Calculated properties

RPBE//rev-vdW-DF2 gives loss of one F atom from adsorbed SiClF to the surface, forming SiCl* and F*, on Si-terminated MoSi2(112) in the tetragonal phase (remark: the saddle has no imaginary mode on a rigid slab; the surface itself rearranges) an ETS − EIS, with the adsorbed reactant as initial state of 0.80 eV.
r2SCAN+rVV10//rev-vdW-DF2 predicts that the surface reaction CH3CH2CH3_ads → CH3CH2CH2_ads + H_ads on single-crystal Mo(111) (remark: the same calculation in rev-vdW-DF2 missed its lab check) has an ETS − EIS, with the adsorbed reactant as initial state of 0.59 eV and an apparent activation barrier, referenced to the gas-phase reactant of 0.07 eV.
RPBE//rev-vdW-DF2 predicts that the reaction CH3OH* → CH3O* + H* on Rh(111) precovered with 3.0 CH2CHCH2 per nm² (1.01 nm² cell) (remark: the reactant is unbound in this method, so this means little) has an ETS − EIS, with the adsorbed reactant as initial state of 0.98 eV.
RPBE//rev-vdW-DF2 gives the reaction CH2CHC* → CHCHC* + H* on Si-terminated TiSi(210) (axes b < c < a) an ETS − EIS, with the adsorbed reactant as initial state of 1.00 eV.
rev-vdW-DF2 gives the reaction CH3CHCH2* → CH3CHCH* + H* on Si-terminated C49-TiSi2(021) (axes a < c < b) (remark: this method missed its lab check; the barrier may be too low, as DFT didn't follow the whole path) an ETS − EIS, with the adsorbed reactant as initial state of 0.85 eV and an apparent activation barrier, referenced to the gas-phase reactant of -0.27 eV.
RPBE//rev-vdW-DF2 predicts that splitting of chemisorbed AlFI3 into adsorbed AlFI2 and an iodine adatom on Al-terminated Al3Ti(110) has an ETS − EIS, with the adsorbed reactant as initial state of 0.59 eV.
RPBE//rev-vdW-DF2 predicts that the reaction SiC* → C* + Si* on Al/Rh-terminated RhAl(110) (remark: the saddle has no imaginary mode on a rigid slab) has an ETS − EIS, with the adsorbed reactant as initial state of 0.91 eV.
rev-vdW-DF2 predicts that the decomposition CH3CH(O)CH2NC* → CH2CH(O)CH2NC* + H* over Ni-terminated δ-Ni2Si(100), indexed with b < a < c (remark: this method missed its lab check) has an ETS − EIS, with the adsorbed reactant as initial state of 1.00 eV.
optB88-vdW//rev-vdW-DF2 predicts that (CH3)3CN* → CH3C(CH3)N* + CH3* on TaN(10-11) (ε phase, N-term.) (remark: the same calculation in rev-vdW-DF2 missed its lab check) has an ETS − EIS, with the adsorbed reactant as initial state of 1.10 eV.
rev-vdW-DF2 predicts that scission of surface-bound CH2C into surface-bound CH2 and a carbon adatom on the Si termination of Mo3Si(110) (remark: this method missed its lab check) has an ETS − EIS, with the adsorbed reactant as initial state of 1.73 eV.
r2SCAN+rVV10//rev-vdW-DF2 gives the reaction Ir(cyclo[C(CHCH3)CHCHCHCH])* → Ir* + cyclo[C(CHCH3)CHCHCHCH]* on Si-terminated IrSi(011) (axes b < a < c) (remark: the same calculation in rev-vdW-DF2 missed its lab check; the saddle is mainly another motion than the bond's breaking) an ETS − EIS, with the adsorbed reactant as initial state of 1.96 eV.
rev-vdW-DF2 gives breakdown of CH2NH2 already adsorbed on Al/Ir-terminated IrAl(110) into CH2* and NH2* (remark: this method missed its lab check) an ETS − EIS, with the adsorbed reactant as initial state of 1.12 eV.
r2SCAN+rVV10//rev-vdW-DF2 predicts that splitting of chemisorbed SiH2Br2 into adsorbed SiHBr2 and a hydrogen adatom on Si-terminated NbSi2(10-12) (remark: the same calculation in rev-vdW-DF2 missed its lab check; it probably has a faster way to split) has an ETS − EIS, with the adsorbed reactant as initial state of 0.01 eV and an apparent activation barrier, referenced to the gas-phase reactant of -1.03 eV.
optB88-vdW//rev-vdW-DF2 gives the reaction cyclo[CCHCHCHCH]* → CHCHCHCCH* on Cu(111) (remark: the same calculation in rev-vdW-DF2 missed its lab check) an ETS − EIS, with the adsorbed reactant as initial state of 1.83 eV.
rev-vdW-DF2 gives the reaction Co(CH2CCH2)(CO)* → Co(CH2CCH2)* + CO* on Co(0001) (remark: this method missed its lab check) an ETS − EIS, with the adsorbed reactant as initial state of 0.49 eV.
RPBE//rev-vdW-DF2 gives the reaction Al(dmap)I* → Al(dmap)* + I* on Al-terminated θ-CuAl2(001) (dmap: 1-dimethylamino-2-propoxide) an ETS − EIS, with the adsorbed reactant as initial state of 0.34 eV.
RPBE//rev-vdW-DF2 gives the reaction CCCHCHCHCC* → CCCHCCHCC* + H* on Ru(10-15) an ETS − EIS, with the adsorbed reactant as initial state of 1.63 eV.
RPBE//rev-vdW-DF2 predicts that cyclo[C(CH3)CH2CH2CH2CH2]* + * → cyclo[C(CH3)CH2CH2CH2CH]* + H* on Al3Sc(111) (Al/Sc-terminated) has an ETS − EIS, with the adsorbed reactant as initial state of 0.49 eV.
rev-vdW-DF2 gives the elementary step CH3CCHC(CH2)O* → CH3CCHCCH2* + O* at the Ni/Si-terminated (111) surface of NiSi (remark: this method missed its lab check) an ETS − EIS, with the adsorbed reactant as initial state of 1.13 eV.
optB88-vdW//rev-vdW-DF2 gives the reaction SiHN(CH3)2* → SiN(CH3)2* + H* on W(110) (remark: the same calculation in rev-vdW-DF2 missed its lab check) an ETS − EIS, with the adsorbed reactant as initial state of 0.04 eV.
RPBE//rev-vdW-DF2 gives splitting of chemisorbed SiHCl3 into adsorbed SiCl3 and a hydrogen adatom on Si-terminated CoSi2(111) (remark: the reactant is unbound in this method, so this means little) an ETS − EIS, with the adsorbed reactant as initial state of 0.72 eV.
r2SCAN+rVV10//rev-vdW-DF2 gives the surface reaction SiH2Cl2* → SiHCl2* + H* on the Si-terminated PtSi(011) surface (axes b < a < c) (remark: the same calculation in rev-vdW-DF2 missed its lab check) an ETS − EIS, with the adsorbed reactant as initial state of 0.31 eV and an apparent activation barrier, referenced to the gas-phase reactant of -0.10 eV.
RPBE//rev-vdW-DF2 predicts that the surface reaction CH3CH2CH2C_ads → CH2CH2CH2C_ads + H_ads on single-crystal Ir(211) has an ETS − EIS, with the adsorbed reactant as initial state of 0.47 eV.
RPBE//rev-vdW-DF2 predicts that BN* dissociation to B* and N* on γ-TiAl(110) with Al termination has an ETS − EIS, with the adsorbed reactant as initial state of 0.92 eV.
rev-vdW-DF2 gives the reaction Al(dmap)I* → AlI* + dmap* on Al/Ni-terminated NiAl(110) (dmap: 1-dimethylamino-2-propoxide) (remark: this method missed its lab check) an ETS − EIS, with the adsorbed reactant as initial state of 1.66 eV.
rev-vdW-DF2 gives splitting of chemisorbed Al(CH3)F into adsorbed Al(CH3) and a fluorine adatom on Al-terminated RuAl(100) (remark: this method missed its lab check) an ETS − EIS, with the adsorbed reactant as initial state of 0.85 eV.
RPBE//rev-vdW-DF2 predicts that the reaction (Cp)* → CHCHCHCHCH* on N/Ti-terminated TiN(100) has an ETS − EIS, with the adsorbed reactant as initial state of 2.60 eV.
RPBE//rev-vdW-DF2 gives the reaction Al(CH3CH(CH2)CH3)3* → Al(CH3CH(CH2)CH3)2* + CH3CH(CH2)CH3* on Al-terminated Al3Ta(110) (remark: the reactant is unbound in this method, so this means little) an ETS − EIS, with the adsorbed reactant as initial state of 0.04 eV.
RPBE//rev-vdW-DF2 gives the elementary step SiHCl* → SiCl* + H* at the Co/Si-terminated (100) surface of CoSi an ETS − EIS, with the adsorbed reactant as initial state of 0.15 eV.
rev-vdW-DF2 gives Mo(NH3)(OH)* dissociation to Mo(NH3)* + OH* on β-Mo2N(001) (Mo/N termination) (remark: this method missed its lab check) an ETS − EIS, with the adsorbed reactant as initial state of 0.71 eV.
optB88-vdW//rev-vdW-DF2 gives the reaction Zr(N(CH3)2)* → Zr* + N(CH3)2* on Si-terminated ZrSi2(021) (axes c < a < b) (remark: the same calculation in rev-vdW-DF2 missed its lab check; the barrier may be too low, as DFT didn't follow the whole path) an ETS − EIS, with the adsorbed reactant as initial state of 1.41 eV.
RPBE//rev-vdW-DF2 predicts that splitting of chemisorbed CH3C(CH3)NCHC into adsorbed CH3C(CH2)NCHC and a hydrogen adatom on Si-terminated NiSi2(111) has an ETS − EIS, with the adsorbed reactant as initial state of 0.71 eV.